DFT results

Sc16MnAl47 [I4/mmm] | PBEsol | ρ 3.15 g/cc | E_compound − E_competing phases 8 meV/atom | DOS at E_F 0.35 per eV per atom
Ca3C3Br2 [Cmcm] | r2SCAN+rVV10 | ρ 3.34 g/cc | E_compound − E_competing phases -21 meV/atom | cohesive energy per atom 5.16 eV atom⁻¹
MoBe8Ge4Si3P16 [I-4] | r²SCAN | ρ 3.11 g/cc | E_compound − E_competing phases 71 meV/atom | cohesive energy per atom 4.08 eV atom⁻¹
Hf2MoO6 [P21/c], spin-unpolarized | r2SCAN+rVV10 | ρ 8.47 g/cc | cohesive energy per atom 7.23 eV atom⁻¹
TiTaSe [P4/nmm] | r2SCAN+rVV10 | ρ 9.21 g/cc | E_compound − E_competing phases 20 meV/atom | cohesive energy per atom 6.18 eV atom⁻¹ | DOS at E_F 0.55 per eV per atom
Na6PdSn2 [R-3m] | LDA | ρ 3.48 g/cc | DOS at E_F 0.42 per eV per atom
TiSe5 [Cmcm] | rev-vdW-DF2 | ρ 5.05 g/cc | E_compound − E_competing phases -11 meV/atom | DOS at E_F 0.01 per eV per atom
Ba2Sn(AsO4)2 [R-3m] | r²SCAN | ρ 5.61 g/cc | E_compound − E_competing phases 139 meV/atom | cohesive energy per atom 4.84 eV atom⁻¹
Bi2AsS2 [C2/m] | r2SCAN+rVV10 | ρ 7.19 g/cc | E_compound − E_competing phases 15 meV/atom | cohesive energy per atom 3.16 eV atom⁻¹
MgRh7 [Fm-3m] | r²SCAN | ρ 11.15 g/cc | E_compound − E_competing phases -17 meV/atom | cohesive energy per atom 5.12 eV atom⁻¹ | DOS at E_F 0.98 per eV per atom
TaBO4 (tantalum borate) [I41/amd] | r²SCAN | ρ 8.00 g/cc | E_compound − E_competing phases -68 meV/atom | cohesive energy per atom 7.18 eV atom⁻¹ [expt.: density 7.86 g/cm³ (behierite)]
In7Ga24ZrN32 [P-43m] | r2SCANh | ρ 6.35 g/cc | E_compound − E_competing phases 88 meV/atom
Ba2GeSe [C2/m] | r²SCAN | ρ 4.79 g/cc | E_compound − E_competing phases 181 meV/atom | cohesive energy per atom 3.99 eV atom⁻¹ | DOS at E_F 0.49 per eV per atom
ZnAlSbTe [Pmn21] | r2SCAN+rVV10 | ρ 4.95 g/cc | E_compound − E_competing phases 9 meV/atom | cohesive energy per atom 3.06 eV atom⁻¹
TmNbO4 [C2/c] | r²SCAN | ρ 7.61 g/cc | E_compound − E_competing phases -105 meV/atom
CuMgP2O7 [P-1] | r2SCAN+U+rVV10 | ρ 3.73 g/cc | E_compound − E_competing phases -15 meV/atom
Cu3VO4 (copper(I) vanadate) [I-42m] | r2SCAN+rVV10 | ρ 5.60 g/cc | E_compound − E_competing phases 65 meV/atom | cohesive energy per atom 4.94 eV atom⁻¹
K2SnSe3 [P-1] | r2SCAN+rVV10 | ρ 3.69 g/cc | E_compound − E_competing phases 8 meV/atom | cohesive energy per atom 3.28 eV atom⁻¹ [expt.: density 3.53 g/cm³ (triclinic, single crystal, calculated from X-ray cell)]
VMnP2 [Pmc21] | r²SCAN | ρ 5.01 g/cc | E_compound − E_competing phases 19 meV/atom | cohesive energy per atom 4.38 eV atom⁻¹ | DOS at E_F 0.48 per eV per atom
Pb2O3 (lead sesquioxide) [P21/c] | r²SCAN | ρ 9.80 g/cc | E_compound − E_competing phases 6 meV/atom | cohesive energy per atom 3.90 eV atom⁻¹ [expt.: density 10.05 g/cm³ (monoclinic)]
ScNb31N32 [Pm-3m] | PBEsol | ρ 8.33 g/cc | E_compound − E_competing phases 162 meV/atom | DOS at E_F 0.48 per eV per atom
Lu2RhAl4Si2 [I4/mmm] | r²SCAN | ρ 6.36 g/cc | E_compound − E_competing phases -9 meV/atom | cohesive energy per atom 4.93 eV atom⁻¹ | DOS at E_F 0.25 per eV per atom
YGeO [P4/nmm] | r²SCAN | ρ 5.36 g/cc | E_compound − E_competing phases 95 meV/atom | cohesive energy per atom 5.90 eV atom⁻¹ | DOS at E_F 0.24 per eV per atom
TeSe6Cl2 [C2/c] | r2SCAN+rVV10 | ρ 3.52 g/cc | E_compound − E_competing phases 63 meV/atom | cohesive energy per atom 2.54 eV atom⁻¹
Cd2BeO3 [Cmc21] | r²SCAN | ρ 6.47 g/cc | E_compound − E_competing phases 82 meV/atom | cohesive energy per atom 4.16 eV atom⁻¹
Lu16Bi15AuO48 [P1] | r²SCAN | ρ 9.41 g/cc | cohesive energy per atom 5.51 eV atom⁻¹
Mn2VAl [Fm-3m] | r²SCAN | ρ 5.62 g/cc | E_compound − E_competing phases -32 meV/atom | cohesive energy per atom 4.04 eV atom⁻¹ | DOS at E_F 0.42 per eV per atom
TiMoGe [Pnma] | r²SCAN | ρ 7.60 g/cc | E_compound − E_competing phases -5 meV/atom | cohesive energy per atom 5.24 eV atom⁻¹ | DOS at E_F 0.45 per eV per atom
Tl2SrO2 [R-3m] | r2SCAN+rVV10 | ρ 8.56 g/cc | E_compound − E_competing phases -32 meV/atom | cohesive energy per atom 4.13 eV atom⁻¹
TcFe4 [Fmmm] | r²SCAN | ρ 8.62 g/cc | E_compound − E_competing phases 30 meV/atom | cohesive energy per atom 4.95 eV atom⁻¹ | DOS at E_F 0.69 per eV per atom
V3GaN [Cmcm] | r²SCAN | ρ 6.64 g/cc | E_compound − E_competing phases 4 meV/atom | cohesive energy per atom 5.10 eV atom⁻¹ | DOS at E_F 0.49 per eV per atom
Nb6GeSb [Pm-3] | r²SCAN | ρ 8.79 g/cc | E_compound − E_competing phases 40 meV/atom | cohesive energy per atom 5.96 eV atom⁻¹ | DOS at E_F 1.23 per eV per atom